First-principles data

[r2SCAN meta-GGA] orthorhombic AgNa4Cl3Br2 (Immm, no. 71): theoretical energy gap = 3.4 eV
[DFT-LDA] dhcp aluminum, (0001) facet, 4.7 Å film (remark: doubtful): electronic density of states near the Fermi level (within about 0.2 eV) = 0.470 states/eV per atom
[HSEsol] Al3As2PO12 (C2): theoretical energy gap = 6.0 eV
[GGA-PBE] orthorhombic Pb2Ga2ZrCa (Amm2, no. 38), (010) facet, 6.5 Å film: vacuum work function = 3.9 eV
[rigid-ion Morse (force field)] rutile stannic oxide, (110) facet, 13.5 Å film: surface energy = 1.9 J/m2
[rev-vdW-DF2] rhombohedral Sc2Se2Te (R-3m, no. 166), ultrathin sheet, 3 layers: theoretical minimum direct band gap = 1.351 eV
[GGA-PBEsol] orthorhombic Nb2TiHfN4 (Pmm2, no. 25), neutral N vacancy (next to 2 Hf, 2 Nb and 2 Ti), 32-atom cell: electronic density of states near the Fermi level (within about 0.4 eV) = 0.410 states/eV per atom
[revPBE] rhombohedral Ta2BP (R-3m, no. 166), (11-20) facet, 10.0 Å film (remark: doubtful: it includes the strain energy of another functional's geometry): surface energy = 2.3 J/m2